MgLaAgP2 in P3m1, no. 156 by r2SCAN meta-GGA → Debye temperature (elastic) 357.7 K
Ba2La4SO7 in R3m, no. 160 by DFT (PBEsol) → Debye temperature (elastic) 219.5 K
Mg2Zn4S3Te3 in P3m1, no. 156 by SG4 → Debye temperature (elastic) 235.7 K
Ti2TaBi in P4/mmm by HSE12s → Debye temperature (elastic) 329.9 K
TaTiZnGa in I-4m2, no. 119 by DFT (PBEsol) → Debye temperature (elastic) 357.3 K
Au3Co2NiO6 in C2/m by SevenNet-l3i5 (machine-learned potential) (remark: not the ground state) → Debye temperature (elastic) 290.8 K
VW2CN2 in C2, no. 5 by DFT (PBEsol) → Debye temperature (elastic) 701.3 K
LuSbO4 in Cmmm, no. 65 by r2SCAN meta-GGA → Debye temperature (elastic) 481.0 K
MgZn5S4Se2 in P3m1 by DFT (PBEsol) → Debye temperature (elastic) 312.5 K
AgTaCu2 in P-6m2, no. 187 by DFT (PBEsol) → Debye temperature (elastic) 257.5 K
HfRh2Ni in P4/mmm, no. 123 by DFT (PBEsol) → Debye temperature (elastic) 405.8 K
CoInSb in F-43m by DFT (PBEsol) → Debye temperature (elastic) 269.4 K